Computed values

Within HSE06 on r2SCAN+rVV10 geometries, strontium- and tin-codoped wurtzite GaN, with 4.17% and 4.17% of cation sites occupied, respectively (fully relaxed, one Ga₄₄Sr₂Sn₂N₄₈ SQS, uniform switching through the layered hexagonal (P6_3/mmc) structure) (remark: not checked against measurements) is found to have a switching barrier of 458.4 meV per formula unit.
Within DFT-PBEsol, polar orthorhombic ZrO₂ (space group Pca2₁) (biaxial strain +3% in the (011) film plane, domain-wall-free switching along the path that swaps polar and spacer layers) (remark: not checked against measurements) is found to have a switching barrier of 41.3 meV per formula unit and a spontaneous polarization (half the charge switched along c) of 44.7 μC/cm².